Simulation summary

We ran HSE on CaCd5 [P6/mmm] (remark: doubtful: it includes the strain energy of another functional's geometry) and found that its enthalpy of formation is -0.2 eV/atom.
When SrCa4CdTe6 [C2/m] is calculated with HSE, the enthalpy of formation is -1.6 eV/atom.
When NiAl2 [Fm-3m] is calculated with DFT-LDA (remark: doubtful: it includes the strain energy of another functional's geometry), the enthalpy of formation is -0.5 eV/atom.
When ordered Mg0.5Hg0.5Te [Pmn21] is calculated with rSCAN, the enthalpy of formation is -0.6 eV/atom.
We ran PBEsol+SOC on Sc3Ru2Al [P4/mmm] (remark: doubtful: it includes the strain energy of another functional's geometry) and found that its enthalpy of formation is -0.5 eV/atom.
When PdCuSc2 [Fm-3m] is calculated with vdW-DF2, the enthalpy of formation is -0.6 eV/atom.
When Al5Bi2AsSb2 [R3m] is calculated with PET-OMAD-S (machine-learned potential), the enthalpy of formation is -0.1 eV/atom.
We ran MACE-MPA-0 (machine-learned potential) on Y2GeO5 [Cmc21] and found that its enthalpy of formation is -3.0 eV/atom.
When Sc2NS [P63/mmc] is calculated with GGA-PBEsol, the enthalpy of formation is -2.0 eV/atom.
We ran DFT-LDA on Mg2Ge2P3N [C2] (remark: doubtful: it includes the strain energy of another functional's geometry) and found that its enthalpy of formation is -0.4 eV/atom.
When ordered Hf0.5Zr0.5O2 [P21/m] is calculated with r²SCAN, the enthalpy of formation is -3.8 eV/atom.
When TiSb2 [P4/nmm] is calculated with vdW-DF-cx, the enthalpy of formation is -0.3 eV/atom.
When NbTa2W3 [P2/m] is calculated with r²SCAN+SOC, the enthalpy of formation is 0.0 eV/atom.
When ordered Sr0.5Ca0.5Ag [Fm-3m] is calculated with optPBE-vdW, the enthalpy of formation is -0.3 eV/atom.
When K2HSI [P21/m] is calculated with r²SCAN, the enthalpy of formation is -1.3 eV/atom.
We ran SevenNet-0 (machine-learned potential) on MoCu4Al3 [P4/mmm] and found that its enthalpy of formation is -0.2 eV/atom.
We ran r²SCAN-L on TiZrGe [I4/mmm] (remark: doubtful: it includes the strain energy of another functional's geometry) and found that its enthalpy of formation is -0.4 eV/atom.
We ran r²SCAN on Ta2NbAsP2 [Amm2] and found that its enthalpy of formation is -0.9 eV/atom.
We ran MS-PBEl on beta-Ti3Au [Pm-3n] and found that its enthalpy of formation is -0.5 eV/atom.
When ZnSnF6 [R-3] is calculated with PET-MAD-S 1.6 (machine-learned potential), the enthalpy of formation is -2.3 eV/atom.
We ran SOGGA on ScGaAl2N4 [R3m] and found that its enthalpy of formation is -1.2 eV/atom.
We ran r²SCAN on LiTiRhPb [F-43m] and found that its enthalpy of formation is -0.5 eV/atom.
When La2ScAlO6 [P-6m2] is calculated with r²SCAN+D3(BJ)-ATM, the enthalpy of formation is -3.1 eV/atom.
We ran HSE on Pd5ZnSe [P4/mmm] (remark: doubtful: it includes the strain energy of another functional's geometry) and found that its enthalpy of formation is -0.5 eV/atom.
We ran RPA@r²SCAN on HfMnGa [I4mm] (remark: doubtful: it includes the strain energy of another functional's geometry) and found that its enthalpy of formation is -0.3 eV/atom.
When CrRh4CuGa2 [P4/mmm] is calculated with r²SCAN+rVV10, the enthalpy of formation is -0.5 eV/atom.
When YSeO [Cmce] is calculated with r²SCAN, the enthalpy of formation is -2.8 eV/atom.
When CdZr2Au3 [P4/mmm] is calculated with r²SCAN, the enthalpy of formation is -0.5 eV/atom.
We ran PET-OMAD-S (machine-learned potential) on cubic Ca3PCl3 and found that its enthalpy of formation is -2.1 eV/atom.
When Cd3Zn2S4Se [R3m] is calculated with MACE-MPA-0 (machine-learned potential), the enthalpy of formation is -0.7 eV/atom.
We ran WC on YSeH [P63/mmc] and found that its enthalpy of formation is -1.6 eV/atom.
When Cd2HgZnS4 [P3m1] is calculated with r²SCAN, the enthalpy of formation is -0.7 eV/atom.